Crystal & Space group & Case & Theory & Remark & Result \\
\hline
non-crystalline HfO$_{2}$ & - & one triplet O2 molecule, guest in the most stable position of one cell, its centre 2.2 Å from the nearest atom of the empty glass, nearest guest–host pair O–O at 2.45 Å & r2SCAN+rVV10 & not checked against measurements; a learned potential made the glass; the search can miss sites where the gas takes an electron or reacts & solution energy (relative to the free gas, negative if bound) 0.86 eV; solution-energy zero-point correction ΔE$_{ZPE}$ 0.06 eV \\
AlTiN$_{2}$ & I4$_{1}$/amd & S bound to the Ti vacancy, S incorporated from H$_{2}$S (releasing H$_{2}$), 2 N neighbours, one Al_Ti antisite, including vacancy formation, removed Ti referred to elemental Ti & RPBE on rescaled r2SCAN geometries & not checked against measurements & solution energy without ZPE correction 6.91 eV; impurity solution energy after r2SCAN zero-point correction 6.86 eV \\
NiSi2 & Fm-3m & Ga on Si's site & PBEsol on r2SCAN geometries & not checked against measurements & defect formation energy of dissolved Ga, chemical potentials fixed by bulk Ga and bulk Si -0.15 eV \\
titanium disilicide & Cmcm & substitutional Ir on the Ti site (IrTi) & PBEsol on r2SCAN geometries & not checked against measurements & defect formation energy of dissolved Ir, chemical potentials fixed by bulk Ir and bulk Ti 2.54 eV \\
Ta4N3 & I4/mmm & Os on N's site, vacancy-ordered rock-salt structure, the lowest of the inequivalent sites & RPBE on r2SCAN geometries & not checked against measurements & defect formation energy of dissolved Os, chemical potentials set by bulk Os and N$_{2}$ 7.71 eV \\
tantalum diboride & P6/mmm & substitutional Mn on the B site (MnB) & RPBE on r2SCAN geometries & not checked against measurements & defect formation energy of dissolved Mn, chemical potentials fixed by bulk Mn and bulk B 1.18 eV \\
zirconium disilicide & Cmcm & substitutional Mn on the Si site (MnSi), most favorable crystallographically distinct site, rich conditions limited only by the pure elements or spontaneous vacancies, no other intermetallics or compounds included & optB86b-vdW on r2SCAN geometries & not checked against measurements & heat of solution of bulk manganese at the Zr-rich limit 0.10 eV; heat of solution of bulk manganese at the Si-rich limit 1.11 eV \\
Ni2Si & Pnma & Ir on Si's site, rich limits set by the pure elements or spontaneous vacancies, ignoring other compounds & optB86b-vdW on r2SCAN geometries & not checked against measurements & heat of solution of bulk iridium at the Ni-rich limit 0.91 eV; heat of solution of bulk iridium at the Si-rich limit 2.52 eV \\
MoSi2 & I4/mmm & interstitial Cr & PBEsol on r2SCAN geometries & not checked against measurements; may not be converged with the cell's size & Cr defect formation energy (reference: elemental bulk Cr) 5.78 eV \\
an extra Ni atom in amorphous HfSiO4 & - & charge +1, Fermi level at mid-gap, mean over cells' lowest sites & HSE06 on r2SCAN geometries & not checked against measurements; a learned potential made the glass & insertion energy relative to an isolated Ni atom -3.28 eV \\
tantalum monocarbide & Fm$\bar{3}$m & interstitial Sn atom ($\mathrm{Sn_{i}}$) & RPBE on r2SCAN geometries & not checked against measurements; it pushes an atom of C off its site & Sn defect formation energy (reference: elemental bulk Sn) 12.72 eV \\
zirconium mononitride & Fm$\bar{3}$m & interstitial O atom ($\mathrm{O_{i}}$), ground-state configuration, O adjacent to 4 Zr and 4 N, O$_{2}$ gas as the O reservoir & r2SCAN meta-GGA & not checked against measurements & solution energy without ZPE correction -0.82 eV; zero-point-corrected energy of solution ΔE$_{sol}$ -0.75 eV \\
NbSi2 & P6222 & Ca on Nb's site & PBEsol on r2SCAN geometries & not checked against measurements & defect formation energy of dissolved Ca, chemical potentials fixed by bulk Ca and bulk Nb 2.98 eV \\
a-SiOₓ with x = 1.5 and one extra Ni atom & - & charge state q = -1, electron chemical potential at midgap, average over the cells' most stable sites & DD-PBE0 on r2SCAN geometries & not checked against measurements; the glass is a bond-switching model & insertion energy relative to an isolated Ni atom 0.35 eV \\
titanium monosilicide & Pnma & substitutional Cu on the Ti site (CuTi), element-rich limits at μ$_{i}$ = μ$_{i}$(pure element) or where a vacancy formation energy reaches zero, other compounds neglected & optB86b-vdW on r2SCAN geometries & not checked against measurements & heat of solution of bulk copper at the Ti-rich limit 2.91 eV; heat of solution of bulk copper at the Si-rich limit 1.36 eV \\
trimolybdenum silicide & Pm$\bar{3}$n & interstitial Os atom ($\mathrm{Os_{i}}$) & optB86b-vdW on r2SCAN geometries & not checked against measurements; a lower, disordered structure isn't counted; it pushes an atom of Si off its site & Os defect formation energy (reference: elemental bulk Os) 6.68 eV \\